First-principles data

r2SCAN predicts that the Cs2N3Br(100) surface (#127) (6.3 Å slab) has an ionization energy of 5.24 eV.

r2SCAN predicts that As substituting for Sn in AuCu5Sn6 (R-3) (1 in 12) has a density of states within about 0.4 eV of the Fermi level of 0.332 states/eV per atom.